At the BEEF-vdW on rev-vdW-DF2 geometries level, an ordered monolayer of the amine C18H39N (R-NH2 → RNH2*, R = octadecyl) on bare Ir(111) (3.93 molecules per nm², 1 per cell) (remark: not checked against measurements) shows a work function of the bare surface of 5.71 eV. At the rev-vdW-DF2 level, an ordered monolayer of the sulfonic acid C6H6O3S (R-SO3H → RSO3* + ½ H2, R = phenyl) on bare Pt(111) (5 molecules per nm², 2 per cell) (remark: not checked against measurements) shows a work function of the bare surface of 5.96 eV. At the optB88-vdW on rev-vdW-DF2 geometries level, an ordered monolayer of the carboxylic acid C7H6O2 (R-COOH → RCOO* + ½ H2, R = phenyl) on bare Ag(111) (3.47 molecules per nm², 1 per cell) (remark: not checked against measurements; noisy by about 0.05 eV) shows a work function of the bare surface of 4.77 eV. At the r2SCAN+rVV10 on rev-vdW-DF2 geometries level, an ordered monolayer of the thiol C4H10S (R-SH → RS* + H*, R = butyl, H* on a surface anion) on bare RuO2(110) surface (3.4 molecules per nm², 2 per cell) (remark: not checked against measurements; r2SCAN+rVV10's magnetism here may be an artefact) shows a work function of the bare surface of 5.61 eV. At the optB88-vdW on rev-vdW-DF2 geometries level, an ordered monolayer of the phosphonic acid C11H25O3P (R-PO(OH)2 → RPO3H* + ½ H2, R = undecyl) on bare RuAl(110) surface (3.19 molecules per nm², 2 per cell) (remark: not checked against measurements; r2SCAN+rVV10's magnetism here may be an artefact; noisy by about 0.05 eV) shows a work function of the bare surface of 4.92 eV. According to r2SCAN+rVV10 on rev-vdW-DF2 geometries, an ordered monolayer of the thiol C18H38S (R-SH → RS* + ½ H2, R = octadecyl) on adsorbate-free Cu(110) surface (4.46 molecules per nm², 2 per cell) (remark: not checked against measurements) has a work function of the bare surface of 4.55 eV. According to rev-vdW-DF2, an ordered monolayer of the phosphonic acid C8H19O3P (R-PO(OH)2 → RPO3H* + ½ H2, R = octyl) on bare (0001) surface of θ-TaN ending in an Ta layer (3.84 molecules per nm², 2 per cell) (remark: not checked against measurements) has a work function of the bare surface of 5.29 eV.